cubic SrF2 (space group Fm-3m) by DFT (PBEsol) → calculated minimum vertical band gap 6.993 eV
AlTaO4 (aluminium tantalate) (space group Pbcn, orthorhombic) by GLLB-SC → calculated minimum vertical band gap 5.878 eV
InGa5N6 (space group Cm, monoclinic), +1% uniaxial deformation along [001] by DFT-LDA → calculated minimum vertical band gap 1.371 eV
Mg2CdZnO4 (space group P4/mmm, tetragonal), +1.5% (001) biaxial strain by HSE06 hybrid DFT → calculated minimum vertical band gap 3.770 eV
ordered MgSe0.25Te0.75 (space group P3m1, trigonal), -1% (0001) biaxial strain by HSE06@PBE → calculated minimum vertical band gap 2.853 eV
Ba2TiSnO6 (space group Pmm2, orthorhombic) by HSE03 → calculated minimum vertical band gap 3.337 eV
Al6P3As2Sb (space group C2, monoclinic), shear strain of +2.4% between the [010] and [001] directions by HSE06@PBE → calculated minimum vertical band gap 1.717 eV
AlVO4 (aluminum orthovanadate) (space group Cmmm, orthorhombic), in the GaVO4 lattice by PW91 → calculated minimum vertical band gap 0.310 eV